zinc blende cadmium selenide (F-43m, No. 216), neutral O_i defect, 32-atom supercell, Cd-rich conditions
functional: MACE-MPA-0+D3(BJ) (machine-learned potential)
formation energy: 0.0 eV

trirutile cobalt tantalate, neutral V_O defect (site 1 of 2), 36-atom supercell, referenced to the pure elements
functional: r2SCAN
formation energy: 6.1 eV

IrCu (P-6m2), neutral Cu vacancy, 36-atom cell, Cu-rich
functional: PBEsol
formation energy: 1.3 eV

iron(III) bromide (FeBr3) (R-3, No. 148), neutral Br_i defect, 32-atom supercell, Br-rich conditions
functional: LDA
remark: doubtful: it includes the strain energy of another functional's geometry
formation energy: 0.1 eV

NbPS (Immm, No. 71), neutral V_P defect, 30-atom supercell, referenced to the pure elements
functional: PET-OMat-S (machine-learned potential)
formation energy: 1.4 eV

Rh2Ni3Al10 (P4/mmm, No. 123), neutral Ni_Rh defect, 30-atom supercell, referenced to the pure elements
functional: PBE
remark: doubtful: it includes the strain energy of another functional's geometry
formation energy: 0.7 eV

MgZnO2 (P3m1, No. 156), neutral Mg_Zn defect (site 1 of 2), 32-atom supercell, referenced to the pure elements
functional: PBEsol+D3(BJ)
remark: doubtful: it includes the strain energy of another functional's geometry
formation energy: -2.5 eV

Hf4TaS6Te4 (P-3m1, No. 164), neutral S_i defect, 45-atom supercell, referenced to the pure elements
functional: r²SCAN+D3(BJ)
formation energy: 2.9 eV